Computed values

Compound  Symmetry  System  Functional  Remark  Result
SrSn$_{2}$  P-3m1  -  PET-MAD-S 1.6 (machine-learned potential)  -  minimum optical phonon frequency ω$_{min}$ at the Γ point (imaginary modes negative) 98.40 cm^-1
Ba2TiTaO6  Fm-3m  -  rMS-RPBEl  -  formation energy per atom -2.9 eV/atom
D019 Ti$_{3}$In  -  -  AM05  -  formation energy per atom -0.2 eV/atom
TiRhCuGa  F-43m  +2.4% (111) biaxial strain, out-of-plane dimension fixed  PET-OMat-S (machine-learned potential)  without LO-TO splitting  ω$_{max}$(Γ) 210 cm^-1
c-boron phosphide  -  [001] axis strained uniaxially by -1.2%  GFN1-xTB (tight binding)  -  E(ε) − E(0) 1.395 meV per atom; axial stress under uniaxial loading (tensile positive) -3.117 GPa
WZrS$_{2}$Se$_{2}$  P3m1  (0001)-plane biaxial strain: +1.6%  GFN1-xTB (tight binding)  doubtful: it relaxed to a cell whose proportions differ from the given one's by over 8%  volume per atom 21 A^3/atom
MoOBr$_{2}$I$_{2}$  C2/m  -  r2SCAN+rVV10  -  lattice parameter along the a axis 13.15 Å; lattice constant b 3.747 Å; unit-cell edge length c 9.148 Å; density ρ 5.236 g/cm^3; mean nearest-neighbour distance 2.354 Å; angle between the a and c axes of the conventional cell 132.3 degrees
Mg2Cd2SeTe3  Amm2  -  GLLB-SC  -  electron effective mass 0.17 mₑ